{"formula": "LaYPt2", "sg": "Amm2", "xc": "r2SCAN", "D(E) averaged from about 0.4 eV below to about 0.4 eV above EF [states/eV per atom]": 0.654}
{"formula": "La2PdCuGe2", "sg": "P-6m2", "case": "neutral Pd interstitial, 24-atom cell", "xc": "rev-vdW-DF2", "D(E) averaged from about 0.4 eV below to about 0.4 eV above EF [states/eV per atom]": 0.585}
{"formula": "Ca5Mg", "sg": "P-6m2", "case": "neutral H interstitial defect (H_{i}), 24 atoms/cell", "xc": "r2SCAN", "D(E) averaged from about 0.4 eV below to about 0.4 eV above EF [states/eV per atom]": 1.029}
{"formula": "Pt9Zn2Sn", "sg": "P4/mmm", "xc": "MS-PBEl", "D(E) averaged from about 0.4 eV below to about 0.4 eV above EF [states/eV per atom]": 0.665}
{"formula": "Ti4CoAl3", "sg": "Cm", "xc": "LDA", "D(E) averaged from about 0.4 eV below to about 0.4 eV above EF [states/eV per atom]": 1.002}
{"formula": "Ta3V2Pd", "sg": "Cmmm", "xc": "PBEsol", "D(E) averaged from about 0.4 eV below to about 0.4 eV above EF [states/eV per atom]": 0.997, "excess enthalpy over a mechanical mixture of Cmmm V5Pd and Cmmm Ta5Pd [meV/atom]": 9.256}
{"formula": "MgSc4Cu5", "sg": "P4/mmm", "xc": "LDA", "D(E) averaged from about 0.4 eV below to about 0.4 eV above EF [states/eV per atom]": 0.770}
{"formula": "TaPt2S3Se3", "sg": "P3m1", "xc": "rVV10", "D(E) averaged from about 0.4 eV below to about 0.4 eV above EF [states/eV per atom]": 0.292}
{"formula": "W4NiIr5Co6", "sg": "P1", "case": "close pair", "xc": "r2SCAN", "D(E) averaged from about 0.4 eV below to about 0.4 eV above EF [states/eV per atom]": 0.570, "spin polarization near the Fermi level [%]": 6.41, "total magnetization of the cell [μ_B]": 12.58, "highest spin magnetic moment among all atomic sites [μ_B]": 1.462}
{"formula": "V3SnO8", "sg": "P2", "xc": "BLYP", "D(E) averaged from about 0.4 eV below to about 0.4 eV above EF [states/eV per atom]": 0.414, "spin polarization near the Fermi level [%]": 93.09, "highest spin magnetic moment among all atomic sites [μ_B]": 1.102}
{"formula": "La8As5S3", "sg": "R-3m", "case": "neutral La self-interstitial (La_{i}), 32 atoms/cell", "xc": "r2SCAN", "D(E) averaged from about 0.4 eV below to about 0.4 eV above EF [states/eV per atom]": 0.403}
{"formula": "VRh", "sg": "P4/mmm", "case": "Fe substituting for V, 1 in 16", "xc": "MVS", "D(E) averaged from about 0.4 eV below to about 0.4 eV above EF [states/eV per atom]": 1.010, "spin polarization near the Fermi level [%]": 2.93, "total magnetization of the cell [μ_B]": 0.323, "highest spin magnetic moment among all atomic sites [μ_B]": 2.713}
{"formula": "PdPtGe", "sg": "P31m", "case": "Ga substituting for Ge (next to 6 Pd and 3 Pt), 1 in 9", "xc": "PBEsol", "D(E) averaged from about 0.4 eV below to about 0.4 eV above EF [states/eV per atom]": 0.271}
{"formula": "LaAg8Te6", "sg": "R-3", "xc": "r2SCAN", "D(E) averaged from about 0.4 eV below to about 0.4 eV above EF [states/eV per atom]": 0.396}
{"formula": "Si2CGe", "sg": "Cmm2", "xc": "GFN1-xTB (tight binding)", "D(E) averaged from about 0.4 eV below to about 0.4 eV above EF [states/eV per atom]": 0.056}
{"formula": "Ca2ZrSnP3N", "sg": "Pm", "xc": "HSE06", "D(E) averaged from about 0.4 eV below to about 0.4 eV above EF [states/eV per atom]": 0.064}
{"formula": "PtPd5", "sg": "C2/m", "case": "neutral N interstitial, 36-atom cell", "xc": "PBEsol", "D(E) averaged from about 0.4 eV below to about 0.4 eV above EF [states/eV per atom]": 1.470}
{"formula": "NiAu3", "sg": "C2/m", "case": "Zn substituting for Ni, 1 in 8", "xc": "HSE12s", "D(E) averaged from about 0.4 eV below to about 0.4 eV above EF [states/eV per atom]": 0.312}
{"formula": "La3NiCu3", "sg": "P-1", "xc": "HSEsol", "D(E) averaged from about 0.4 eV below to about 0.4 eV above EF [states/eV per atom]": 0.536}
{"formula": "Cd4ZrSc3Bi4", "sg": "I-42m", "xc": "PBEsol", "D(E) averaged from about 0.4 eV below to about 0.4 eV above EF [states/eV per atom]": 0.620, "excess enthalpy over a mechanical mixture of P4/nmm CdScBi and P4/nmm CdZrBi [meV/atom]": 13.91}
{"formula": "MnCo2Al", "sg": "P4/mmm", "case": "neutral Co antisite on the Al site (Co_{Al}), 32 atoms/cell", "xc": "HSE06", "remark": "doubtful: the cells may be in different spin or electronic states, so their differences needn't come from the stated change", "D(E) averaged from about 0.4 eV below to about 0.4 eV above EF [states/eV per atom]": 0.290, "spin polarization near the Fermi level [%]": -4.71, "total magnetization of the cell [μ_B]": 51.89, "highest spin magnetic moment among all atomic sites [μ_B]": 3.614}
{"formula": "TaW3S5Se3", "sg": "P1", "case": "Sb substituting for Se (site 3 of 3), 1 in 6", "xc": "rVV10", "D(E) averaged from about 0.4 eV below to about 0.4 eV above EF [states/eV per atom]": 0.431}
{"formula": "MnFe2Pd2Ni7", "sg": "P-4m2", "case": "Au dopant on a Pd site (Au_{Pd}), 1 of 8 replaced", "xc": "PBEsol", "D(E) averaged from about 0.4 eV below to about 0.4 eV above EF [states/eV per atom]": 0.826, "spin polarization near the Fermi level [%]": -37.95, "total magnetization of the cell [μ_B]": 56.79, "highest spin magnetic moment among all atomic sites [μ_B]": 3.462}
{"formula": "Sc5SbSe4", "sg": "C2/m", "case": "Cl dopant on a Se site (Cl_{Se}) (site 1 of 2), 1 of 12 replaced", "xc": "r2SCAN", "D(E) averaged from about 0.4 eV below to about 0.4 eV above EF [states/eV per atom]": 0.579}